compound  system  functional  remark  adsorption energy before reaction (negative if bound) [eV]  reaction energy (from the separated reactants to the separated products) [eV]  reaction energy (from the separated reactants to the adsorbed products, before desorption) [eV]  desorption energy of the gaseous product [eV]
α-cristobalite SiO2(101) with an F coverage of 4.9 nm⁻²  ligand transfer F* + NbCl5 → Cl* + NbFCl4, which hands Cl to a top Si atom (originally bonded to 3 O and 1 F), 1.63 nm² cell  RPBE//r2SCAN+rVV10  not checked against measurements  0.38  0.26  0.64  -0.38